Computed values

With LAK on r2SCAN geometries, we obtain for an O atom (bonded to 1 In and 2 Ga; 1.73 Å from the defect) at interstitial H (charge +1; as a hydroxyl; nearest metals Ga at 2.4 Å, Zn at 2.6 Å, Ga at 2.6 Å, In at 2.7 Å and In at 2.7 Å) in a-InGaZnO₄ obtained at a quenching rate of 270 K ps⁻¹ (remark: such values missed their lab check; a learned potential made the glass) a ¹⁷O quadrupolar coupling constant C_Q of 3.62 MHz.